Calculated properties

- CaHfO3 (space group Cmcm): r2SCAN meta-GGA atomic volume 12.9 A^3/atom
- CaGa₂Ge₂ (calcium gallium germanide) (space group No. 164): r2SCAN meta-GGA B_0 58 GPa
- As3 Rh6 Sb1 Sr1 (space group No. 187): r2SCAN meta-GGA C_abs/V of a small sphere in water (400–700 nm) 15 μm²/μm³, C_abs/V of a small sphere in water (700–1350 nm) 4.8 μm²/μm³
- intermetallic SrFeZnGa₂ (space group No. 123): r2SCAN meta-GGA average Sr Bader charge 1.36 e, average Fe Bader charge -0.38 e, average Zn Bader charge -0.26 e, average Ga Bader charge -0.36 e
- beta-TiCl₃: r2SCAN+U+rVV10 Ti 3d orbital occupancy per atom 2.4, Cl 3p orbital occupancy per atom 5.4, chlorine 3p band centre (filled states only, valence band top at zero) -3.33 eV
- intermetallic SrMgPtGa₂ (space group No. 44): r2SCAN meta-GGA average Sr Bader charge 1.39 e, average Mg Bader charge 1.50 e, average Pt Bader charge -1.87 e, average Ga Bader charge -0.51 e
- intermetallic Mg₄NiIrIn₂ (space group No. 187): r2SCAN meta-GGA In 5p orbital occupancy per atom 2.9, In 5p-band center vs. E_F (occupied states) -2.81 eV
- intermetallic Zn₄Ga (space group No. 166): r2SCAN meta-GGA ε_1 at 633 nm -33, imaginary part of the relative permittivity at 633 nm 16
- Cs₂AgPdO₄ (cesium silver palladium oxide) (space group No. 38): r2SCAN meta-GGA electron effective mass along the a axis 5.5 m_e, m_e* along b 18 m_e, electron effective mass along c 43 m_e
- As1 Au1 I6 Na2 (space group No. 146): r2SCAN+rVV10 mean atoms-in-molecules (AIM) basin volume for Na 10.1 Å3, mean atoms-in-molecules (AIM) basin volume for Au 31.2 Å3, mean atoms-in-molecules (AIM) basin volume for As 19.0 Å3, mean atoms-in-molecules (AIM) basin volume for I 47.0 Å3
- As1 Ce1 O5 Rb1 (space group No. 15): r2SCAN meta-GGA E above hull 16 meV per atom, E_coh per atom 5.14 eV per atom, ρ 4.61 g/cm3
- Y4ScRh5 (space group P4/mmm): r2SCAN meta-GGA atomic volume 19.2 A^3/atom
- intermetallic CrFeRh (space group No. 107): r2SCAN meta-GGA worst-axis ρ_0λ 161 ×10⁻¹⁶ Ω m²
- intermetallic SrIrAl₄ (space group No. 51): r2SCAN meta-GGA CIE 1976 lightness 79, CIELAB red-green coordinate a* -3, color parameter b* -1, chroma C* 3
- Ca₄MgSe₅ (calcium magnesium selenide) (space group No. 166): r2SCAN+rVV10 shifted to the HSE06 gap static index of refraction (electronic only) 2.28, ε_inf 5.19, optical constant n at 589 nm 2.39, double refraction at long wavelengths 0.002, Δn at 589 nm 0.002, V_d 16
- Li₄AlRh₃O₈ (lithium aluminum rhodium oxide) (space group No. 166): r2SCAN meta-GGA m_h* (ab plane) 2.9 m_e, hole mass parallel to the c-axis 4.2 m_e